We ran PET-MAD-S 1.6 (machine-learned potential) on the neutral Cu vacancy (VCu) (site 2 of 2) in Cu2Nb (P6_3/mmc) (36-atom cell, Cu-rich) and found that its formation energy is 2.06 eV.

We ran PBEsol on neutral antisite vanadium on the Ti sublattice in C5Ti2VZr2 (R-3m) (40-atom cell, from the pure elements) and found that its formation energy is 0.98 eV.

When the neutral Ni vacancy (VNi) in La2NiO6Zn (C2/m) (40-atom cell, from the pure elements) is calculated with r²SCAN+rVV10 (remark: doubtful: it includes the strain energy of another functional's geometry), the formation energy is 7.61 eV.

When the neutral As vacancy (VAs) in a sheet of AsSe2 (30-atom cell, Se-rich) is calculated with LDA (remark: doubtful: it includes the strain energy of another functional's geometry), the formation energy is 2.24 eV.